PBEsol gives GeSn4C (Cm) an average distance from the Sn site to the atoms in its nearest-neighbour shell of 2.624 Å.

r²SCAN gives SnTiO<sub>3</sub> (Amm2, #38) (same cell size and shape as GeTiO<sub>3</sub>) (remark: doubtful) an average distance from the Sn site to the atoms in its nearest-neighbour shell of 2.195 Å.

r²SCAN predicts that GeCSn6 (Cm) has an average distance from the Sn site to the atoms in its nearest-neighbour shell of 2.740 Å.

rVV10 predicts that Sn4S2TeSe (Pm) has an average distance from the Sn site to the atoms in its nearest-neighbour shell of 2.751 Å.

PBE predicts that Mg<sub>2</sub>SnSiO<sub>6</sub> (Cm, #8) has an average distance from the Sn site to the atoms in its nearest-neighbour shell of 1.945 Å.

PBE gives Sn<sub>2</sub>CGe (P3m1, #156) (remark: doubtful: the result may have an error that comes from the set-up or the analysis) an average distance from the Sn site to the atoms in its nearest-neighbour shell of 2.419 Å.